DFT results

the reaction Ru(CH3)Cp(CO)2* → Ru(CH2)Cp(CO)2* + H* on Ru(0001) precovered with 7.5 NH per nm², 1.59 nm² cell / harmonic transition-state theory on RPBE//rev-vdW-DF2 (remark: the layer has a lower arrangement that the search missed; may be too fast, as any rise to the separated fragments isn't counted) / log10(reaction probability per collision from the gas) at 300 °C, site blocking by the layer ignored -22.1